Formula	System	Theory	Remark	Result
Si3N4 on (001)-oriented Si	Si atom (bonded to 3 Si at 2.36 to 2.50 Å; 2.1 Å from the defect's centre; 8.2 Å into the Si from the other interface) at a Si vacancy (charge 0; 9.3 Å into the Si from the interface) in a stack	HSE06 ΔSCF	atoms' shifts narrowly missed their lab check; one small model of the interface; the frozen core made Si's shifts 12% too large in test molecules	Si 2p core-level shift relative to the same atom in the defect-free structure 0.03 eV
SiO2 on Si0.75Ge0.25(110) strained to Si	Si atom (bonded to 3 O at 1.62 to 1.63 Å and 1 Si at 2.55 Å; 1.3 Å from the defect's centre; 5.3 Å into the amorphous SiO2 from the other interface) at an O vacancy (charge 0; 5.5 Å into the amorphous SiO2 from the interface) in a stack	PBEsol ΔSCF on HSE06 geometries	atoms' shifts narrowly missed their lab check; one small model of the interface; a final state kept from drawing electrons into an empty level; the frozen core made Si's shifts 12% too large in test molecules; includes this model's interface dipole	Si 2p core-level shift relative to the mean binding energy inside defect-free Si0.75Ge0.25 3.28 eV; ΔE_init(Si 2p) relative to the mean binding energy inside defect-free Si0.75Ge0.25 1.44 eV; ΔEB(Si 2p), final-state component, referred to the average line inside the Si0.75Ge0.25 in the defect-free structure 1.84 eV